Computed values

crystal  space group  system  functional  remark  result
AlCNSi  P3m1  uniaxial strain ∥ [11-20]: -0.8%  DFT (LDA)  -  energy relative to the unstrained structure 0.847 meV atom⁻¹; axial stress under uniaxial loading (tensile positive) -3.335 GPa
GaB2N2P  I-4m2  +2.4% biaxial strain in the (001) plane, other dimensions held  PBEsol+D3  -  energy relative to the unstrained structure 15.42 meV atom⁻¹; mean in-plane stress (negative in compression) 10.84 GPa
zinc-blende GeSi  -  +3.6% strain along [001], no Poisson relaxation  DFT (PBEsol)  -  energy relative to the unstrained structure 11.61 meV atom⁻¹; axial stress under uniaxial loading (tensile positive) 4.766 GPa
scandium dioxide (ScO<sub>2</sub>)  C2/m  uniaxial strain ∥ [100]: +3%  DFT (r2SCAN)  -  energy relative to the unstrained structure 7.306 meV atom⁻¹; axial stress under uniaxial loading (tensile positive) 7.504 GPa
KLiO  Cmce  [100], [010] shear strain component = +2.25%  DFT (PBEsol)  doubtful: the cell may not be fully relaxed  energy relative to the unstrained structure 0.031 meV atom⁻¹; tangential stress 0.096 GPa
Ba<sub>3</sub>O<sub>7</sub>Ti<sub>2</sub>  Fmm2  uniaxial strain ∥ [010]: -2.25%  SevenNet-0 (machine-learned potential)  -  energy relative to the unstrained structure 2.812 meV atom⁻¹; axial stress under uniaxial loading (tensile positive) -2.675 GPa
Al<sub>3</sub>Fe<sub>2</sub>Ga  C2  under biaxial strain of +1% in the (001) plane, other dimensions fixed  DFT (r2SCAN)  -  energy relative to the unstrained structure 2.899 meV atom⁻¹; mean in-plane stress (negative in compression) 3.597 GPa
Pb<sub>4</sub>S<sub>3</sub>Se<sub>2</sub>Sn  Imm2  -1% isotropic strain within the (100) plane  DFT (PBEsol)  -  energy relative to the unstrained structure 1.792 meV atom⁻¹; mean in-plane stress (negative in compression) -1.103 GPa
As<sub>5</sub>BGa<sub>4</sub>  R3m  +1% strain along [11-20], no Poisson relaxation  r²SCAN+D4  -  energy relative to the unstrained structure 0.967 meV atom⁻¹; axial stress under uniaxial loading (tensile positive) 1.477 GPa
MgZn3S3Se  Amm2  -3% biaxial strain in the (001) plane, other dimensions held  DFT (LDA)  -  energy relative to the unstrained structure 19.79 meV atom⁻¹; mean in-plane stress (negative in compression) -5.507 GPa
orthorhombic beryllium silicon nitride  Pna2<sub>1</sub>  -1.6% isotropic strain within the (001) plane  DFT (PBEsol)  -  energy relative to the unstrained structure 8.051 meV atom⁻¹; mean in-plane stress (negative in compression) -9.972 GPa
AsB<sub>2</sub>N  P-4m2  uniaxial strain ∥ [001]: +0.8%  DFT (r2SCAN)  -  energy relative to the unstrained structure 0.750 meV atom⁻¹; axial stress under uniaxial loading (tensile positive) 3.363 GPa
Hg<sub>2</sub>SSe<sub>4</sub>Zn<sub>3</sub>  R3m  +3.6% isotropic strain within the (11-20) plane  vdW-DF-C09  -  energy relative to the unstrained structure 17.52 meV atom⁻¹; mean in-plane stress (negative in compression) 3.327 GPa
Al<sub>3</sub>BGaP<sub>5</sub>  R3m  -2% isotropic strain within the (0001) plane  r²SCAN+rVV10  -  energy relative to the unstrained structure 9.994 meV atom⁻¹; mean in-plane stress (negative in compression) -4.410 GPa
Ga<sub>4</sub>PSb<sub>3</sub>  P-43m  -4.5% strain along [111], no Poisson relaxation  LAK  -  energy relative to the unstrained structure 21.68 meV atom⁻¹; axial stress under uniaxial loading (tensile positive) -5.755 GPa
9R perovskite barium metasilicate  -  +1.2% isotropic strain within the (11-20) plane  PET-OMat-S (machine-learned potential)  -  energy relative to the unstrained structure 3.279 meV atom⁻¹; mean in-plane stress (negative in compression) 3.497 GPa
alpha-zinc diphosphide  P4<sub>3</sub>2<sub>1</sub>2  +1% isotropic strain within the (001) plane  DFT (r2SCAN)  -  energy relative to the unstrained structure 1.785 meV atom⁻¹; mean in-plane stress (negative in compression) 1.434 GPa
S<sub>5</sub>SeSn<sub>3</sub>  R3  -2.25% strain along [11-20], no Poisson relaxation  rVV10  -  energy relative to the unstrained structure 4.413 meV atom⁻¹; axial stress under uniaxial loading (tensile positive) -2.659 GPa
paraelectric barium aluminate  -  [1-100], [0001] shear strain component = +1.8%  DFT (r2SCAN)  -  energy relative to the unstrained structure 0.422 meV atom⁻¹; tangential stress 0.523 GPa
beta-tungsten disilicide  -  under biaxial strain of +2% in the (10-10) plane, other dimensions fixed  PET-MAD-S 1.6+D3(BJ) (machine-learned potential)  -  energy relative to the unstrained structure 17.08 meV atom⁻¹; mean in-plane stress (negative in compression) 10.02 GPa
BGaInP<sub>3</sub>  P3m1  -3% strain along [0001], no Poisson relaxation  AM05  -  energy relative to the unstrained structure 11.88 meV atom⁻¹; axial stress under uniaxial loading (tensile positive) -6.829 GPa
Cu<sub>3</sub>S<sub>3</sub>SeV  R3m  uniaxial strain ∥ [11-20]: -0.75%  vdW-DF3-opt2  -  energy relative to the unstrained structure 0.324 meV atom⁻¹; axial stress under uniaxial loading (tensile positive) -0.448 GPa
AsIn<sub>2</sub>P  P3m1  -2.4% isotropic strain within the (0001) plane  DFT (PBEsol)  -  energy relative to the unstrained structure 12.88 meV atom⁻¹; mean in-plane stress (negative in compression) -3.300 GPa
AlO<sub>4</sub>W  C2/m  under biaxial strain of +2% in the (001) plane, other dimensions fixed  PET-OMAD-S+D3(BJ) (machine-learned potential)  -  energy relative to the unstrained structure 13.25 meV atom⁻¹; mean in-plane stress (negative in compression) 10.48 GPa